Calculated properties

2H-SnS2, sheet, 2 layers thick | HSE06 | electron affinity 4.98 eV; vs expt.: SnS2 (P-3m1): electron affinity = 4.16 eV (single crystal, 300 K, slight surface contamination, possible band bending, XPS and IPES)